Calculated properties

HgCd5Te6 in No. 8
functional: r2SCAN meta-GGA
volume: 35.3 Å³ per atom